Calculated properties

1. As₂AuPu (space group P4/nmm): DFT-r2SCAN mean Bader atomic volume of plutonium 19.7 Å^3, mean Bader atomic volume of gold 19.4 Å^3, mean Bader atomic volume of arsenic 21.6 Å^3
2. CrTa₂V₃ (space group R3̄m): DFT-r2SCAN mean Bader atomic volume of tantalum 17.3 Å^3, mean Bader atomic volume of vanadium 12.6 Å^3, mean Bader atomic volume of chromium 15.1 Å^3
3. GeSeTe (space group P1): r2SCAN+rVV10 mean Bader atomic volume of germanium 18.0 Å^3, mean Bader atomic volume of tellurium 39.8 Å^3, mean Bader atomic volume of selenium 34.6 Å^3
4. F₆Fr₂InSc (space group Fm3̄m): DFT-r2SCAN mean Bader atomic volume of francium 38.6 Å^3, mean Bader atomic volume of scandium 8.1 Å^3, mean Bader atomic volume of indium 25.6 Å^3, mean Bader atomic volume of fluorine 16.1 Å^3
5. Y3RuRh2 (space group P4/mmm): DFT-r2SCAN mean Bader atomic volume of yttrium 14.4 Å^3, mean Bader atomic volume of ruthenium 25.1 Å^3, mean Bader atomic volume of rhodium 25.1 Å^3
6. Bi₂Rb₃ScSe₆ (space group C2/m): r2SCAN+rVV10 mean Bader atomic volume of rubidium 28.2 Å^3, mean Bader atomic volume of bismuth 23.9 Å^3, mean Bader atomic volume of scandium 11.3 Å^3, mean Bader atomic volume of selenium 36.4 Å^3
7. CuGaO₈S₂ (space group C2/m): DFT-r2SCAN mean Bader atomic volume of copper 16.9 Å^3, mean Bader atomic volume of gallium 6.7 Å^3, mean Bader atomic volume of sulfur 3.5 Å^3, mean Bader atomic volume of oxygen 14.5 Å^3
8. C₁₂H₁₀F₃N₃O (space group P1̄): r2SCAN+rVV10 mean Bader atomic volume of carbon 8.7 Å^3, mean Bader atomic volume of hydrogen 5.9 Å^3, mean Bader atomic volume of oxygen 18.4 Å^3, mean Bader atomic volume of nitrogen 14.2 Å^3, mean Bader atomic volume of fluorine 15.1 Å^3
9. HfNbS₄ (space group P2/m): r2SCAN+rVV10 mean Bader atomic volume of hafnium 11.9 Å^3, mean Bader atomic volume of niobium 12.3 Å^3, mean Bader atomic volume of sulfur 25.9 Å^3
10. C₂H₁₂FFeN₆O₈S₂ (space group C2/c): r2SCAN+rVV10 mean Bader atomic volume of fluorine 14.7 Å^3
11. Ag₂Au₄Ba (space group I4/mmm): DFT-r2SCAN mean Bader atomic volume of barium 22.9 Å^3, mean Bader atomic volume of silver 17.9 Å^3, mean Bader atomic volume of gold 22.5 Å^3
12. CF₆NS₃Sb (space group P1̄): r2SCAN+rVV10 mean Bader atomic volume of antimony 8.2 Å^3, mean Bader atomic volume of carbon 7.2 Å^3, mean Bader atomic volume of nitrogen 14.2 Å^3, mean Bader atomic volume of sulfur 20.7 Å^3, mean Bader atomic volume of fluorine 15.3 Å^3
13. O₇Rb₂Tl₄ (space group P3̄1m): DFT-r2SCAN mean Bader atomic volume of rubidium 24.7 Å^3, mean Bader atomic volume of thallium 17.3 Å^3, mean Bader atomic volume of oxygen 15.1 Å^3
14. PdSeSi (space group Pca2₁): DFT-r2SCAN mean Bader atomic volume of palladium 18.7 Å^3, mean Bader atomic volume of silicon 12.7 Å^3, mean Bader atomic volume of selenium 22.2 Å^3
15. HfRhRuZr (space group F4̄3m): DFT-r2SCAN mean Bader atomic volume of hafnium 13.4 Å^3, mean Bader atomic volume of zirconium 13.0 Å^3, mean Bader atomic volume of ruthenium 21.7 Å^3, mean Bader atomic volume of rhodium 20.9 Å^3
16. RhPdPt14 (space group Amm2): DFT-r2SCAN mean Bader atomic volume of rhodium 13.7 Å^3, mean Bader atomic volume of palladium 13.7 Å^3, mean Bader atomic volume of platinum 15.5 Å^3